1. Ir3Ru(11-20) surface (R-3m, no. 166), film thickness 12.1 Å: PBEsol surface formation energy 3.37 J/m^2
2. Ga2Ge2O7 (P21/c), Cr substituting for Ge, 1 in 8: DD-RSH-CAM calculated largest energy gap near the Fermi level 6.448 eV, calculated gap between the highest occupied and lowest unoccupied levels 6.448 eV, total magnetization of the cell 2 μ_B, maximum local spin moment 1.697 μ_B